First-principles data

r²SCAN molecular dynamics run on initially clean Al(110) with 8.9 O atoms added per nm², recoil ejection of Al from the surface, kick along the outward normal to the Al atom, which has 2 Al-Al and 4 Al-O bonds to the surface and lies 0.49 Å below the highest atom, 0.90 nm² cell at 0 K, one trajectory after a recoil of 15.51 eV finished: surface-normal KE of Al (t = 5.2 fs) = 14.06 eV, surface-normal KE of Al (t = 10.76 fs) = 12.10 eV, surface-normal KE of Al (t = 15.73 fs) = 10.32 eV, surface-normal KE of Al (t = 22.37 fs) = 7.98 eV, surface-normal KE of Al (t = 29.88 fs) = 6.28 eV, surface-normal KE of Al (t = 36.9 fs) = 5.02 eV